First-principles data

Al$_2$Co$_3$Ti (space group P4/mmm, #123), (110) slab, 4.1 Å thick film | PBEsol | vacuum work function 4.63 eV
Al$_2$Ga$_3$P$_2$Sb$_3$ (space group R3m, #160), (11$\bar{2}$0) slab, 6.2 Å thick film | r2SCAN | ionization potential 5.24 eV
KHg2AlS4 (space group I222) | PBEsol+D3(BJ) | computed largest eigenvalue gap in the neighborhood of the Fermi level 1.734 eV | computed occupied-unoccupied gap 1.734 eV
BiPd$_5$Se$_2$ (space group I4/mmm, #139), nanosheet, 1L nanosheet | HSE06+D3(BJ) (remark: doubtful: it includes the strain energy of another functional's geometry) | ΔE$_f$ -0.24 eV/atom
Ba$_2$F$_6$Ni, (0001) surface slab, thickness: approx. 9 Å, indexing: ordered cell, substitution: Pb for outermost Ba | HISS | conduction band minimum below the vacuum level 1.96 eV
Mg3CdZn4O8 (space group P3m1), neutral Zn-on-Mg antisite (site 2 of 3), 48-atom cell, from the pure elements | PBEsol | formation enthalpy 2.34 eV
Al$_3$HfNi$_4$ (space group P4/mmm, #123), Ga at the Al position (site 3 of 3), 1 out of 12 | HSE06 | density of states within about 0.4 eV of the Fermi energy 0.363 states/eV per atom
Pd$_5$SiY (space group P4/mmm, #123), Au at the Pd position (12-fold site), 1 out of 20 | WC (remark: doubtful: it includes the strain energy of another functional's geometry) | energy of substitution 0.33 eV
ordered TaW$_{1.5}$Mo$_{1.5}$ (space group Pmm2, #25), neutral interstitial O, supercell of 32 atoms | HSE03 | density of states within about 0.4 eV of the Fermi energy 0.393 states/eV per atom
Li$_2$TiO$_3$ (lithium metatitanate) (space group C2/c, #15), (010) slab, 8.6 Å thick film | rigid-ion Morse (force field) | surface energy σ 2.11 J/m²
Mo$_5$NbW$_6$ (space group Immm, #71), neutral Mo vacancy defect (site 1 of 3), supercell of 24 atoms | HSE06 | density of states within about 0.4 eV of the Fermi energy 0.408 states/eV per atom
Fe$_3$RuTi$_4$ (space group P4/mmm, #123), (110) slab, 8.4 Å thick film | r2SCAN | surface energy σ 2.88 J/m²
In$_2$N$_4$ScY (space group I$\bar{4}$m2, #119), (100) slab, 7.1 Å thick film | PBEsol | ionization potential 3.98 eV
Te$_5$Ti (space group Cmcm, #63) | rVV10 | atomic volume 32.9 Å^3/atom
Al$_2$NbPt$_3$ (space group P4/mmm, #123), (101) slab, 13.7 Å thick film | HSE06 | vacuum work function 4.58 eV
AlGa$_2$Li$_3$O$_6$ (space group C2/m, #12), neutral Li vacancy defect (site 2 of 2), 36-atom cell, μ$_i$ = μ$_i$(pure element) | PBEsol+D3 (remark: doubtful: it includes the strain energy of another functional's geometry) | formation enthalpy 5.31 eV
Föppl-structure dilithium peroxide, As at the O position, with 2.78% arsenic | mBEEF | net spin magnetization integrated over the cell 1 μ_B | maximum atom-resolved spin moment 0.337 μ_B
Co$_4$Ni$_4$Pt$_5$ (space group I4/m, #87) | MACE-MPA-0 (machine-learned potential) | bulk modulus B 224 GPa
InCuGa2O4 (space group P-6m2), (11-20) surface, 6.0 Å film | HSE06 (remark: doubtful: the cells may differ in a second way, such as a distortion that only some of them made, so their differences needn't come from the stated change) | conduction band minimum below the vacuum level 4.78 eV
I$_2$Na$_4$O (space group I4/mmm, #139), (100) slab, 6.9 Å thick film | HSE06 | average distance from each atom to its closest neighbor 2.558 Å | geometric slab thickness excluding atomic radii 4.795 Å | minimum nearest-neighbour distance 2.243 Å
Cd$_2$HgMgSe$_4$ (space group I$\bar{4}$2m, #121), Ga at the Mg position, with 20% gallium | HSE06 | computed largest eigenvalue gap in the neighborhood of the Fermi level 1.337 eV | computed occupied-unoccupied gap 0.000 eV
NiRh$_4$Sb$_3$Sr$_2$ (space group C222, #21), Pt at the Rh position (site 2 of 3), 1 out of 12 | r²SCAN+rVV10 (remark: doubtful: it includes the strain energy of another functional's geometry) | energy of substitution 0.15 eV
IrPdSnZn (space group I$\bar{4}$m2, #119), neutral Zn antisite on the Ir site, supercell of 32 atoms | LDA | density of states within about 0.4 eV of the Fermi energy 0.429 states/eV per atom
Se$_2$Te, Cl at the Se position in a sheet, 1 out of 24 | PBEsol | net spin magnetization integrated over the cell 1 μ_B | maximum atom-resolved spin moment 0.387 μ_B